Computed values

compound & system & method & remark & result \\
\hline
aminated monoclinic HfO2(001) (bridging NH2: 3.8 nm⁻², bridging OH: 3.8 nm⁻²) & surface Hf atom (bonded to 5 O, and to O of the adsorbate; 1.4 Å below the adsorbate-free surface's top heavy atom) beside reacted CoCp(CO)2 (turned into C7H7CoNO2 (with NH2 from the slab, on Hf)), at a coverage of 0.95/nm² & PBEsol ΔSCF on r2SCAN+rVV10 geometries & its lab check passed, but had no case like this; the surface is metastable, as it has a lower form; other products may be lower; less sure, as electrons probably drifted into a level that the hole pulls down; less sure for a transition metal in a compound & Hf 4f7/2 binding energy shift relative to the substrate peak 0.00 eV \\
fully H-covered Ge(111) (one terminal H per top Ge) & Hf atom (in C6H18HfN3; bonded to 3 N, and to Ge of the surface) of the adsorbed product of the step Ge-H* + Hf(NMe2)4 → Ge-Hf(NMe2)3* + HNMe2, at a coverage of 0.80/nm² & r2SCAN ΔSCF on r2SCAN+rVV10 geometries & not checked against measurements; the product may have lower forms; less sure, as electrons probably drifted into a level that the hole pulls down; less sure for a transition metal in a compound & XPS chemical shift of Hf 4f7/2 with respect to Hf bonded to 4 N in TDMAHf vapor 0.02 eV; final-state (screening) contribution to the Hf 4f7/2 core-level shift relative to Hf bonded to 4 N in gaseous Hf(NMe2)4 -1.46 eV \\